Calculated properties

Hf2FeSi (space group Amm2) / HSE06 / D(E) averaged from about 0.2 eV below to about 0.2 eV above EF 0.223 states/eV per atom / average band velocity magnitude at EF 4.143 10⁵ m/s
orthorhombic Ga5Ru2Sr (space group No. 71), +1.5% shear strain between [010] and [100] / HSE06 / D(E) averaged from about 0.2 eV below to about 0.2 eV above EF 0.410 states/eV per atom / ΔE vs. the undeformed cell 0.637 meV/atom / tangential stress 0.719 GPa